DFT results

With LAK on r2SCAN geometries, we obtain for an O atom (bonded to 2 Ga and 1 Zn; 3.87 Å from the defect) at an O vacancy (charge 0; the missing O was bonded to 1 In, 1 Ga and 1 Zn; nearest metals Zn at 2.2 Å, In at 2.2 Å, Ga at 2.6 Å, Zn at 3.2 Å and Zn at 3.3 Å) in low-density a-InGaZnO4 model with ρ = 5.53 g·cm⁻³ (remark: such values missed their lab check; a learned potential made the glass; it may ionize in a larger cell) a quadrupole coupling C_Q of ¹⁷O of 4.85 MHz.